At the r²SCAN+rVV10 level, a gain peak (mostly the umbrella of CH3 bonded to Si) in the infrared difference spectrum (after less before, reacting groups only, field normal to the surface, 20 cm-1 line width) of the step SiMe3(NMe2) → SiMe3* + NMe2* on bare Ge(100), with buckled dimers (p(2×2)) (1.3 nm² cell) (remark: the product may have lower forms) shows an ω<sub>harm</sub> of 1248 cm^-1.
At the r²SCAN ΔSCF level, the As–Zn complex (As<sub>Ga</sub>–Zn<sub>Ga</sub>) in zinc blende gallium arsenide (space group F-43m) (charge +1, atom: Ga with 4 As at 2.44 to 2.50 Å, 4.1 Å from the defect) (remark: such values missed their lab check, which had only other elements; one k-point can split like atoms by about 0.3 eV) shows an E<sub>B</sub>(Ga 2p) − E<sub>B</sub>(Ga 2p, perfect crystal) of 0.35 eV, a Ga 2p BE shift due to initial-state effects, relative to the perfect lattice of 0.36 eV and a final-state contribution to the Ga 2p core-level shift relative to the perfect crystal of -0.01 eV.